Simulation summary

[DFT-PBEsol] monoclinic IrCu3Al8 (#5): average DOS within approximately ±0.4 eV of the Fermi level = 0.348 states/eV per atom
[DFT (LDA)] trigonal BiGaSe2Te (#156), at 0.5 GPa: average DOS within approximately ±0.4 eV of the Fermi level = 0.238 states/eV per atom